Crystal  Symmetry  Case  Functional  Remark  Result
ZnGeN2  P-6m2  on the lattice of ZnSiN2  LDA (VWN)  -  near-Fermi-level density of states (DOS, window half-width ≈ 0.2 eV) 0.277 states/eV per atom; ⟨vF⟩ 4.416 10⁵ m/s
NiRu  R-3m  -  LAK  -  near-Fermi-level density of states (DOS, window half-width ≈ 0.2 eV) 1.164 states/eV per atom; ⟨vF⟩ 4.128 10⁵ m/s
LiSbTe2  R-3m  -  PBE  -  hole effective mass (harmonic mean over directions) 0.632 m₀
Ga2InN3  I-4m2  -  PBEsol  -  hole effective mass (harmonic mean over directions) 0.208 m₀
RuTiBa2O6  Fm-3m  -  SevenNet-l3i5 (machine-learned potential)  -  average volume per atom 13.2 Å^3/atom
cotunnite (PbCl2)  Pnma  +1.5% biaxial strain in the (010) plane  PBEsol  -  hole effective mass (harmonic mean over directions) 5.155 m₀; strain energy 0.757 meV/atom; average in-plane stress (tensile positive) 0.495 GPa
CoRu  Pm  -  PBEsol  -  average volume per atom 11.9 Å^3/atom
Hf4CN3  Pm-3m  -  PBEsol  doubtful: it includes the strain energy of another functional's geometry  formation energy from the elements -1.84 eV/atom